When the reaction HfCl4 → HfCl3* + Cl* at a full inhibitor layer of (dimethylamino)trimethylsilane (bound by SiMe3(NMe2) + H* → SiC3H9* + C2H7N; 2.8 per nm²), less one molecule per cell, on wurtzite CoO(0001) with 5.7 bridging OH per nm² (a model of native cobalt oxide) (1.40 nm² surface unit cell) is calculated with r²SCAN+rVV10, the net Bader charge of the reacting Co atom at the TS is 1.23 e, the net Bader charge of the reacting O atom at the TS is -1.28 e, the net Bader charge of the reacting Hf atom at the TS is 2.56 e and the net Bader charge of the reacting Cl atom at the TS is -0.70 e.

We ran r²SCAN+rVV10 on the reaction Ru(tmm)(CO)3 → C7H5O3Ru* + H* (by C-H scission; Ru(tmm)(CO)3 = tricarbonyl(trimethylenemethane)ruthenium) at a full inhibitor layer of butanal (bound by butanal → C4H7O* + ½ H2; 6.1 per nm²), less one molecule per cell, on clean Co(0001) (1.47 nm² surface unit cell) (remark: an unconfirmed saddle; the inhibitors move aside, over an unknown barrier; the reference layer relaxed to a lower form) and found that its net Bader charge of the reacting Co atom at the TS is 0.08 e, its net Bader charge of the reacting C atom at the TS is -0.45 e and its net Bader charge of the reacting H atom at the TS is -0.11 e.

We ran r²SCAN+rVV10 on the reaction [C4H9S]* + Hf(NMe2)4 → NMe2* + [C4H9S]Hf(NMe2)3 (Hf(NMe2)4 = tetrakis(dimethylamido)hafnium) at a full inhibitor layer of butanethiol (bound by BuSH → C4H9S* + H*; 3.6 per nm²), less one molecule per cell, on clean CoSi2(111) terminated by a Si-Co-Si trilayer (1.10 nm² surface unit cell) and found that its net Bader charge of the reacting Co atom at the TS is -0.93 e, its net Bader charge of the reacting S atom at the TS is -0.64 e, its net Bader charge of the reacting Hf atom at the TS is 2.33 e and its net Bader charge of the reacting N atom at the TS is -1.45 e.